Simulation summary

formula, space group, functional, result
Sc2MgC, #156, GGA-PBEsol, volume 18.9 Å³ per atom
Ba2Cu3O6, #90, HSE, calculated band gap 1.81 eV